Computed values

Calculations on TeSe₃ (P3₁21) with r²SCAN+rVV10 yield a calculated bandgap of 0.6 eV. Calculations on BaSi₄O₉ (Ama2) with HSE06 yield a calculated bandgap of 6.6 eV. With HSE06, we obtain for La₃AlO₆ (Cmc2₁) a calculated bandgap of 5.8 eV. Calculations on Cu5Al (P-62m) with r²SCAN yield a calculated bandgap of 0.0 eV. Calculations on Al₄B₆O₁₅ (P2₁) with HSE06 yield a calculated bandgap of 6.8 eV. With HSE06, we obtain for ordered Sn₀.₇₅Ge₀.₂₅O₂ (P4̄2₁m) a calculated bandgap of 2.8 eV. Calculations on Co2Cr3O12 (P21/c) with HSE06 yield a calculated bandgap of 3.0 eV. With HSE06, we obtain for Rb₂MgCl₄ (I4/mmm) a calculated bandgap of 6.2 eV. With HSE06, we obtain for Al₁₀C₃N₆ (R3m) a calculated bandgap of 1.8 eV. Calculations on SrBeSi (P63/mmc) with HSE06 yield a calculated bandgap of 0.0 eV. With r²SCAN+rVV10, we obtain for CaBr₂ (Pa3̄) a calculated bandgap of 5.0 eV. Calculations on CaH₂ (Fm3̄m) with HSE06 yield a calculated bandgap of 1.1 eV. Calculations on Co₃Mn₄O₁₄ (C2) with r²SCAN+U+rVV10 yield a calculated bandgap of 1.7 eV. With HSE06, we obtain for PtGeSbS4Cl3 (P-1) a calculated bandgap of 2.1 eV. Calculations on SrZn₂As₂ (P3̄m1) with HSE06 yield a calculated bandgap of 1.1 eV. With r²SCAN, we obtain for Lu₃C₂ (C2/m) a calculated bandgap of 0.0 eV.